Simulation summary

| formula | case | functional | remark | C_Q (e²qQ/h) of ⁷¹Ga [MHz] | quadrupole asymmetry parameter η |
|---|---|---|---|---|---|
| amorphous phase of InGaZnO$_{4}$ (3 K/ps quench) | Ga atom (with a share of the trapped electrons; neighbours O at 1.84, 1.89 and 1.99 Å; nearest metal In at 2.81 Å; 1.64 Å from the defect) at an O vacancy (charge 0; the missing O was bonded to 2 In and 1 Ga; nearest metals Ga at 1.6 Å, In at 1.8 Å, In at 2.4 Å, Ga at 3.3 Å and Zn at 3.4 Å) | HSE06 on r2SCAN geometries | such values missed their lab check; a learned potential made the glass | 18.5 | 0.55 |